Within HSE06 hybrid DFT, Li substituting for Si in C40 TaSi2 (P6422) (5.56% Li) is found to have a mean density of states in a window of roughly ±0.4 eV centred on E_F of 0.217 states/eV per atom.